Calculated properties

Compound & Case & Functional & Wiberg bond order from Y to the ligand's sulfuryl O & Wiberg bond order from Y to hydroxide & Lowest Wiberg bond order from Y to water & Highest Wiberg bond order from Y to water \\
\hline
water-solvated [Y(SO4)(OH)(H2O)6] complex & dodecahedral, singlet, ligand bound by 1 sulfuryl O; ligand, in any protonation state: sulfate & ωB97M-V/SMD//B3LYP-D4 with no outer waters & 0.39 & 0.67 & 0.25 & 0.29 \\